formula & space group & case & theory & remark & result \\
\hline
(11-20) Zr$_3$NbGa$_2$C$_2$ surface & P3m1, #156 & 6.5 Å film & r²SCAN & - & vacuum work function 3.00 eV \\
(110) FeCo$_2$Pt surface & P4mm, #99 & 7.4 Å film & HSEsol & doubtful: it includes the strain energy of another functional's geometry & E$_{surf}$ 2.21 J m-2 \\
YScIrZn & - & (110) film, about 10 Å thick & BEEF-vdW & - & vacuum work function 3.51 eV \\
MnGaGe & P4/nmm, #129 & Cu$_\text{Ge}$ defect, 1 in 8 & r²SCAN & - & density of electronic states g(E) within roughly 0.4 eV on either side of the Fermi level 0.433 states/eV per atom; spin polarisation in the vicinity of the Fermi level -21.30 %; largest atomic spin magnetic moment 3.511 μ_B \\
La$_2$NBi & P4/nmm, #129 & - & PBEsol & - & cell volume per atom 26.8 Å^3/atom \\
YHf$_2$Zr$_3$N$_6$ & P-1, #2 & - & PBEsol & - & density of electronic states g(E) within roughly 0.4 eV on either side of the Fermi level 0.298 states/eV per atom \\
(001) α-yttrium dicarbide surface & - & 12.3 Å film & HSE06 & - & vacuum work function 4.08 eV \\
Sr2SbNO3 & Cmcm & - & r²SCAN & - & formation energy from the elements -2.05 eV per atom \\